Calculated properties

At the HSE level, InB4NSb4 (R3m) shows a heat of formation of 0.2 eV per atom.

At the DFT-LDA level, AlCa₃AsO₃ (P6₃/mmc) shows a heat of formation of -2.4 eV per atom.